At the LDA level, MgCuPtZn3 (Amm2) (remark: doubtful: it includes the strain energy of another functional's geometry) shows an energy of mixing ΔE_mix (reference states: MgPt2Zn3 and MgCu2Zn3, both in space group P6/mmm) of -25.81 meV atom⁻¹.